Calculated properties

Task: estimate the PBEsol+D3(BJ) result for cubic K2TeBr6 (-2% uniaxial deformation along [001]).
Answer: calculated direct gap Eg,dir 2.248 eV

Task: estimate the HSE06+D3 result for C18H16N2O4 (space group P-1, no. 2) (ε_biax = -2% in the (100) plane).
Answer: calculated direct gap Eg,dir 3.640 eV and directional harmonic mean hole mass ⟨1/mh*⟩⁻¹ 3.745 mₑ

Task: estimate the HSE06+D3(BJ) result for TiSOCl6 (space group P-1) (at 3 GPa).
Answer: calculated direct gap Eg,dir 3.565 eV

In experiments on ZnS (F-43m), the band gap is 3.7 eV (sphalerite, 0 K).
Task: estimate the CAM-B3LYP result for zinc-blende ZnS (space group F-43m).
Answer: calculated direct gap Eg,dir 6.120 eV